- NpAl4 [C2/c], Ni substituting for Al (12-fold site), 1 in 24: DFT (PBEsol) (remark: not the ground state) substitutional energy 0.72 eV